Computed values

With ωB97M-V//r2SCAN+rVV10 with a CCSD(T) cluster correction, we obtain for the etch step (*O)Si(CH3)3 + HF(g) + NH3(g) → (*O)SiF(CH3)2 + CH4(g) + NH3(g) (HF replacing CH3, with NH3 as the proton's relay) on SiO2(101) (α-cristobalite) with a trimethylsilyl (TMS) coverage of 2.4 nm⁻², bound through O, and an OH coverage of 2.4 nm⁻² (1.63 nm² cell) (remark: not checked against measurements; a proton is already shared or passed in the adsorbed state) a coadsorption energy of the two molecules before reaction (negative = bound) of -1.28 eV.